First-principles data

- 4H-silicon carbide in No. 186, Sn$_{\mathrm{C}}$, 4H phase, 1×10²⁰ cm⁻³ neutral defects on C h sites: PBEsol (partly with r2SCAN force constants) + T-matrix and Boltzmann transport (remark: the same calculation in r2SCAN missed its lab check; from a small supercell, whose images affect the defect strongly) mean defect-induced phonon scattering rate at 2 THz 2.6 ns⁻¹, mean defect-induced phonon scattering rate at 3 THz 61 ns⁻¹, mean defect-induced phonon scattering rate at 4 THz 550 ns⁻¹, mean defect-induced phonon scattering rate at 6 THz 58 ns⁻¹, mean defect-induced phonon scattering rate at 8 THz 140 ns⁻¹, mean defect-induced phonon scattering rate at 12 THz 120 ns⁻¹